First-principles data

formula & symmetry & case & theory & phonon-limited TCR at 300 K (r2SCAN, including any SOC correction) [% per K] \\
\hline
tetragonal Al₂SbTe & P4/mmm, #123 & spin-orbit: if heavy & Ziman's formula (on r2SCAN's electron-phonon coupling, with PBEsol's spin-orbit correction) & 0.355 \\